Simulation summary

[r²SCAN+rVV10] CsFeNpS3 (#63): spin polarisation at Fermi level = -100 %
[r2SCAN] La2AlSi3 (#44): resistivity times mean free path along worst axis = 28.3 ×10⁻¹⁶ Ω m²
[r2SCAN] Pd3Cu2Au3 (#71): states at the Fermi level = 0.26 per eV per atom
[r2SCAN] Pd(PO4)(OH) (P-1): electrons per atom (filled shells, O 2p) = 4.9, band centre from the valence band top (filled shells, O 2p) = -3.48 eV
[r2SCAN] NbCuAl (#38): volume = 15 Å³/atom
[r2SCAN] KCuThS3 (#63): elastic constant (C11) = 102 GPa, elastic constant (C12) = 17.3 GPa, elastic constant (C13) = 16.8 GPa, elastic constant (C22) = 35.4 GPa, elastic constant (C23) = 17.0 GPa, elastic constant (C33) = 121 GPa
[r²SCAN+U] CaAg2NiF6 (#59): electrons per atom (filled shells, Ag 4d) = 10, band centre from the valence band top (filled shells, Ag 4d) = -0.65 eV, electrons per atom (filled shells, Ni 3d) = 8.1, band centre from the valence band top (filled shells, Ni 3d) = -1.54 eV, electrons per atom (filled shells, F 2p) = 5.7, band centre from the valence band top (filled shells, F 2p) = -3.01 eV
[r2SCAN] Sc8CoPd2 (#12): mean Bader basin volume (Sc) = 14.1 Å³, mean Bader basin volume (Co) = 37.8 Å³, mean Bader basin volume (Pd) = 37.4 Å³